Calculations on a Ba₂SnBi₂(001) slab in Immm, orthorhombic (film thickness 5.1 Å) with r2SCAN meta-GGA yield a density of states within about 0.2 eV of the Fermi level of 0.961 states/eV per atom.
Calculations on a Ba₅Ag(110) slab in P4/mmm, tetragonal (film thickness 8.8 Å) with r²SCAN+SOC yield a density of states within about 0.2 eV of the Fermi level of 1.427 states/eV per atom.